With HSE, we obtain for hexagonal InFeO3 (space group P63/mmc) a calculated band gap of 3.07 eV. With HSE, we obtain for BiLa4Sb2As (space group P2/m) a calculated band gap of 0.00 eV. With HSE, we obtain for Al2AuAgO4 (space group P-6m2) a calculated band gap of 1.49 eV. With r²SCAN, we obtain for double perovskite Ba2LiIO6 a calculated band gap of 3.07 eV. With r²SCAN, we obtain for Pd2CeBaAs2 (space group P-3m1) a calculated band gap of 0.00 eV. With HSE, we obtain for Ir3MnBa2O12 (space group R-3m) a calculated band gap of 0.00 eV. With HSE, we obtain for Cu2SrCs2Cl6 (space group C2/m) a calculated band gap of 4.23 eV. With HSE, we obtain for Sc2TeS2 (space group Immm) a calculated band gap of 1.52 eV. Calculations on CsTlFe2I8 (space group P-3) with r²SCAN+U+rVV10 yield a calculated band gap of 1.35 eV. Calculations on V13Fe2 (space group P-1) with r²SCAN yield a calculated band gap of 0.00 eV. With HSE, we obtain for Zr2Se3 (space group P-31c) a calculated band gap of 0.00 eV. Calculations on ZnCu4Y2Si3 (space group P-4m2) with HSE yield a calculated band gap of 0.00 eV.